## ScGe2SbTe5 (P3m1, trigonal), at 4 GPa
GW (G0W0@PBE) results
remark: doubtful: the step to a band edge, which was taken from another method's bands, may not hold here
calculated smallest valence-to-conduction band gap at the same k-point: 0.261 eV